formula	space group	method	theoretical smallest direct gap [eV]	hole mass (harmonic mean over directions) [m_e]
AgF4Sc	P21/c, No. 14	HISS	5.315	2.965